{"compound": "Sn2Ni2TiSc (10-11) surface", "space_group": "R3m, no. 160", "system": "top layer half a layer of Ni, then Sn", "method": "r2SCAN", "electron work function [eV]": 4.1}
{"compound": "diantimony trisulfide", "space_group": "P-1, no. 2", "system": "F substituting for S (F_S), Wyckoff position 2i (0.06, 0.09, 0.38)", "method": "r²SCAN+rVV10 with HSE06 band edges", "trap level Et − Ev (+/0) [eV]": 1.41, "trap depth Ec − Et (+/0) [eV]": 1.03, "trap level Et − Ev (0/−) [eV]": 1.60, "trap depth Ec − Et (0/−) [eV]": 0.84}